Computed values

crystal, system, method, remark, IR intensity per cell with the field normal to the surface [km/mol]
α-quartz SiO2(0001) (9.7 geminal silanols nm⁻²), "band of the antisymmetric Si-O stretch of OH bonded to Si (mixed with the bend of OH bonded to Si; 2 modes per cell) at the reacting site before the step O-H* + HfCl4 → O-HfCl3* + HCl, lateral cell size 1.4 nm²", DFT-PBEsol, not checked against measurements, 0.5